hexagonal La3MnGaS7 (P6_3) | r2SCAN shifted to the HSE06 gap | onset of direct absorption at 1 per μm 3.14 eV | calculated onset above band gap 0.10 eV | onset of direct absorption at 10 per μm 3.46 eV | direct absorption at 589 nm 0.00 per μm | efficiency of an ideal solar cell 0.5 μm thick by direct absorption 3.0 %
Cs3I2Cl (P-3m1) | r2SCAN shifted to the HSE06 gap + SOC | onset of direct absorption at 1 per μm 4.82 eV | calculated onset above band gap 0.10 eV | onset of direct absorption at 10 per μm 5.36 eV | direct absorption at 589 nm 0.00 per μm | efficiency of an ideal solar cell 0.5 μm thick by direct absorption 0.0 %
TlSmMo2O8 (P4/nnc) | r2SCAN shifted to the HSE06 gap (remark: 4f levels left out) | onset of direct absorption at 1 per μm 4.64 eV | calculated onset above band gap 0.08 eV | onset of direct absorption at 10 per μm 4.98 eV | direct absorption at 589 nm 0.00 per μm | efficiency of an ideal solar cell 0.5 μm thick by direct absorption 0.0 %
monoclinic RbLiRe2O8 (C2/m) | r2SCAN shifted to the HSE06 gap | onset of direct absorption at 1 per μm 5.75 eV | calculated onset above band gap 0.01 eV | onset of direct absorption at 10 per μm 5.81 eV | direct absorption at 589 nm 0.00 per μm | efficiency of an ideal solar cell 0.5 μm thick by direct absorption 0.0 %
tetragonal Ag2MgBr4 (I-42m) | r2SCAN+rVV10 shifted to the HSE06 gap | onset of direct absorption at 1 per μm 3.52 eV | calculated onset above band gap 0.03 eV | onset of direct absorption at 10 per μm 5.18 eV | direct absorption at 589 nm 0.00 per μm | efficiency of an ideal solar cell 0.5 μm thick by direct absorption 1.1 %
hexagonal KAlGeO4 (P6_3) | r2SCAN shifted to the HSE06 gap | onset of direct absorption at 1 per μm 6.61 eV | calculated onset above band gap 0.91 eV | onset of direct absorption at 10 per μm 6.99 eV | direct absorption at 589 nm 0.00 per μm | efficiency of an ideal solar cell 0.5 μm thick by direct absorption 0.0 %
monoclinic K2Zn2O3 (P2_1/c) | r2SCAN shifted to the HSE06 gap | onset of direct absorption at 1 per μm 3.21 eV | calculated onset above band gap 0.06 eV | onset of direct absorption at 10 per μm 4.01 eV | direct absorption at 589 nm 0.00 per μm | efficiency of an ideal solar cell 0.5 μm thick by direct absorption 2.7 %
monoclinic KCd2AlF8 (P2/m) | r2SCAN shifted to the HSE06 gap | onset of direct absorption at 1 per μm 6.60 eV | calculated onset above band gap 0.90 eV | onset of direct absorption at 10 per μm 7.41 eV | direct absorption at 589 nm 0.00 per μm | efficiency of an ideal solar cell 0.5 μm thick by direct absorption 0.0 %
monoclinic Rb3AlF6 (C2/m) | r2SCAN shifted to the HSE06 gap | onset of direct absorption at 1 per μm 9.03 eV | calculated onset above band gap 0.51 eV | onset of direct absorption at 10 per μm 9.70 eV | direct absorption at 589 nm 0.00 per μm | efficiency of an ideal solar cell 0.5 μm thick by direct absorption 0.0 %
NaBeGaCl4 (P21/m) | r2SCAN shifted to the HSE06 gap | onset of direct absorption at 1 per μm 5.40 eV | calculated onset above band gap 0.26 eV | onset of direct absorption at 10 per μm 5.49 eV | direct absorption at 589 nm 0.00 per μm | efficiency of an ideal solar cell 0.5 μm thick by direct absorption 0.0 %
rhombohedral NaBaY(BO3)2 (R-3) | r2SCAN shifted to the HSE06 gap | onset of direct absorption at 1 per μm 6.59 eV | calculated onset above band gap 0.96 eV | onset of direct absorption at 10 per μm 7.20 eV | direct absorption at 589 nm 0.00 per μm | efficiency of an ideal solar cell 0.5 μm thick by direct absorption 0.0 %
orthorhombic PbBi2Ta2O9 (Cmcm) | r2SCAN shifted to the HSE06 gap | onset of direct absorption at 1 per μm 4.14 eV | calculated onset above band gap 0.99 eV | onset of direct absorption at 10 per μm 4.92 eV | direct absorption at 589 nm 0.00 per μm | efficiency of an ideal solar cell 0.5 μm thick by direct absorption 0.1 %
TmP5O14 (C2/c) | r2SCAN shifted to the HSE06 gap (remark: 4f levels left out) | onset of direct absorption at 1 per μm 8.43 eV | calculated onset above band gap 0.94 eV | onset of direct absorption at 10 per μm 8.97 eV | direct absorption at 589 nm 0.00 per μm | efficiency of an ideal solar cell 0.5 μm thick by direct absorption 0.0 %
tetragonal MgNiO2 (P4/mmm) | r2SCAN+U shifted to the HSE06 gap | onset of direct absorption at 1 per μm 5.18 eV | calculated onset above band gap 0.45 eV | onset of direct absorption at 10 per μm 5.22 eV | direct absorption at 589 nm 0.00 per μm | efficiency of an ideal solar cell 0.5 μm thick by direct absorption 0.0 %
orthorhombic GaOBr (Pca2_1) | r2SCAN+rVV10 shifted to the HSE06 gap | onset of direct absorption at 1 per μm 3.51 eV | calculated onset above band gap 0.20 eV | onset of direct absorption at 10 per μm 5.46 eV | direct absorption at 589 nm 0.00 per μm | efficiency of an ideal solar cell 0.5 μm thick by direct absorption 1.4 %
RbGaH2AsO4F3 (C2/c) | r2SCAN shifted to the HSE06 gap | onset of direct absorption at 1 per μm 7.06 eV | calculated onset above band gap 0.45 eV | onset of direct absorption at 10 per μm 7.65 eV | direct absorption at 589 nm 0.00 per μm | efficiency of an ideal solar cell 0.5 μm thick by direct absorption 0.0 %
orthorhombic CsK2I3 (Immm) | r2SCAN shifted to the HSE06 gap + SOC | onset of direct absorption at 1 per μm 4.64 eV | calculated onset above band gap 0.03 eV | onset of direct absorption at 10 per μm 5.46 eV | direct absorption at 589 nm 0.00 per μm | efficiency of an ideal solar cell 0.5 μm thick by direct absorption 0.0 %
triclinic C12H18Co3N4O18 (P-1) | r2SCAN+U+rVV10 shifted to the HSE06 gap | onset of direct absorption at 1 per μm 3.09 eV | calculated onset above band gap 0.06 eV | onset of direct absorption at 10 per μm 3.29 eV | direct absorption at 589 nm 0.00 per μm | efficiency of an ideal solar cell 0.5 μm thick by direct absorption 3.5 %
triclinic C17H14N2O3 (P-1) | r2SCAN+rVV10 shifted to the HSE06 gap | onset of direct absorption at 1 per μm 3.96 eV | calculated onset above band gap 1.02 eV | onset of direct absorption at 10 per μm 4.01 eV | direct absorption at 589 nm 0.00 per μm | efficiency of an ideal solar cell 0.5 μm thick by direct absorption 1.8 %
triclinic C11H16Cl2N2O2Zn (P-1) | r2SCAN+rVV10 shifted to the HSE06 gap | onset of direct absorption at 1 per μm 3.52 eV | calculated onset above band gap 0.02 eV | onset of direct absorption at 10 per μm 3.53 eV | direct absorption at 589 nm 0.00 per μm | efficiency of an ideal solar cell 0.5 μm thick by direct absorption 1.1 %
orthorhombic Na3Eu2(BO3)3 (Amm2) | r2SCAN shifted to the HSE06 gap | onset of direct absorption at 1 per μm 3.14 eV | calculated onset above band gap 0.09 eV | onset of direct absorption at 10 per μm 3.46 eV | direct absorption at 589 nm 0.00 per μm | efficiency of an ideal solar cell 0.5 μm thick by direct absorption 3.0 %
monoclinic K2Y2NpS6 (C2/m) | r2SCAN+rVV10 shifted to the HSE06 gap | onset of direct absorption at 1 per μm 3.24 eV | calculated onset above band gap 0.19 eV | onset of direct absorption at 10 per μm 4.05 eV | direct absorption at 589 nm 0.00 per μm | efficiency of an ideal solar cell 0.5 μm thick by direct absorption 1.6 %
tetragonal Cs2Pb(NO3)2Cl2 (I4_1/amd) | r2SCAN shifted to the HSE06 gap | onset of direct absorption at 1 per μm 3.84 eV | calculated onset above band gap 0.00 eV | onset of direct absorption at 10 per μm 4.57 eV | direct absorption at 589 nm 0.00 per μm | efficiency of an ideal solar cell 0.5 μm thick by direct absorption 0.2 %
rhombohedral SrHgGa2Cl8 (R-3) | r2SCAN+rVV10 shifted to the HSE06 gap | onset of direct absorption at 1 per μm 3.67 eV | calculated onset above band gap 0.29 eV | onset of direct absorption at 10 per μm 5.38 eV | direct absorption at 589 nm 0.00 per μm | efficiency of an ideal solar cell 0.5 μm thick by direct absorption 0.5 %
monoclinic KLiPbCl4 (P2_1/m) | r2SCAN shifted to the HSE06 gap + SOC | onset of direct absorption at 1 per μm 4.35 eV | calculated onset above band gap 0.05 eV | onset of direct absorption at 10 per μm 4.40 eV | direct absorption at 589 nm 0.00 per μm | efficiency of an ideal solar cell 0.5 μm thick by direct absorption 0.0 %
Cu2TiF8 (C2/m) | r2SCAN shifted to the HSE06 gap | onset of direct absorption at 1 per μm 4.23 eV | calculated onset above band gap 0.13 eV | onset of direct absorption at 10 per μm 4.33 eV | direct absorption at 589 nm 0.00 per μm | efficiency of an ideal solar cell 0.5 μm thick by direct absorption 0.0 %
triclinic C18H16N14O2Zn (P-1) | r2SCAN+rVV10 shifted to the HSE06 gap | onset of direct absorption at 1 per μm 4.04 eV | calculated onset above band gap 0.04 eV | onset of direct absorption at 10 per μm 4.14 eV | direct absorption at 589 nm 0.00 per μm | efficiency of an ideal solar cell 0.5 μm thick by direct absorption 0.0 %
Cs4ThO4 (C2/m) | r2SCAN+rVV10 shifted to the HSE06 gap | onset of direct absorption at 1 per μm 3.57 eV | calculated onset above band gap 0.43 eV | onset of direct absorption at 10 per μm 4.18 eV | direct absorption at 589 nm 0.00 per μm | efficiency of an ideal solar cell 0.5 μm thick by direct absorption 0.9 %
triclinic C22H16Cl2CuN8O8 (P-1) | r2SCAN+rVV10 shifted to the HSE06 gap | onset of direct absorption at 1 per μm 4.14 eV | calculated onset above band gap 0.94 eV | onset of direct absorption at 10 per μm 4.18 eV | direct absorption at 589 nm 0.00 per μm | efficiency of an ideal solar cell 0.5 μm thick by direct absorption 0.1 %
trigonal TlPbLaBr6 (P-31c) | r2SCAN+rVV10 shifted to the HSE06 gap | onset of direct absorption at 1 per μm 4.59 eV | calculated onset above band gap 0.24 eV | onset of direct absorption at 10 per μm 4.95 eV | direct absorption at 589 nm 0.00 per μm | efficiency of an ideal solar cell 0.5 μm thick by direct absorption 0.0 %
trigonal SrPtWO6 (P312) | r2SCAN shifted to the HSE06 gap | onset of direct absorption at 1 per μm 3.51 eV | calculated onset above band gap 0.09 eV | onset of direct absorption at 10 per μm 3.74 eV | direct absorption at 589 nm 0.00 per μm | efficiency of an ideal solar cell 0.5 μm thick by direct absorption 1.2 %
trigonal Ba2Mn2AlF11 (P3_2) | r2SCAN+U shifted to the HSE06 gap | onset of direct absorption at 1 per μm 6.24 eV | calculated onset above band gap 0.93 eV | onset of direct absorption at 10 per μm 8.87 eV | direct absorption at 589 nm 0.00 per μm | efficiency of an ideal solar cell 0.5 μm thick by direct absorption 0.0 %